r2SCAN + Landauer transport gives H at the Σ11 (113)[1-10] symmetric tilt grain boundary in bcc Mo (interstitial, 3.04 solute atoms per nm²) (remark: this method missed its lab check on pure metals' clean boundaries; may not be converged) a segregation-induced change in GB specific resistance of 0.011 fΩ m², an areal resistance of 0.869 fΩ m², an electron reflection coefficient R (mean) of 51.5 % and a Landauer conductance per unit area of 0.5923 ×10¹⁵ S/m². r2SCAN + Landauer transport predicts that W impurity at the hcp Ru (10-13)[1-210] symmetric tilt GB (dopant on Ru site, 4.5 dopant atoms/nm²) (remark: this method missed its lab check on pure metals' clean boundaries; may not be converged) has a segregation-induced change in GB specific resistance of 0.095 fΩ m², an areal resistance of 0.414 fΩ m², an electron reflection coefficient R (mean) of 42.1 % and a Landauer conductance per unit area of 1.017 ×10¹⁵ S/m².